{"formula": "2H-WS2", "sg": "P63/mmc, No. 194", "case": "cobalt substituting for tungsten (Co_W), substitution level 1/8", "xc": "r2SCAN+D3(BJ)", "remark": "doubtful", "total spin moment ms of the cell [Bohr magnetons]": 3.001}